Computed values

Calculations on a Si dangling bond (backed by two Si and one Ge, a centre of the Pb family) near the interface of SiO2 on Si0.75Ge0.25(001) strained to the silicon lattice (0.9 Å into the Si0.75Ge0.25 from interface 1, total charge +1, reaction: Si-H → bare Si + H in a nearby bond) with HISS (remark: one path at one site in one model; more than one step, with one saddle converged; the same calculation in HSE06 missed its lab check) yield an energy of the transition state relative to the neutral passivated site alone and a hole at the valence edge of Si0.75Ge0.25 of 2.76 eV.